Computed values

DFT (r2SCAN) gives O<sub>10</sub>Te<sub>2</sub>V<sub>2</sub>Zn (P-1, triclinic) an electron effective mass along a direction 17° from [1−1−1] of 2.2 mₑ, an electron effective mass along a direction 17° from [01−1] of 4.7 mₑ and an effective electron mass at 8° to the a direction of 14 mₑ. DFT (r2SCAN) predicts that ErMoNaO<sub>8</sub>W (I-4, tetragonal) has an effective mass of conduction electrons within the a–b plane of 1.8 mₑ.